Calculated properties

CaIn2O2 (P-3m1, #164), no spin | r²SCAN | mean atomic volume: 18.1 Å³/atom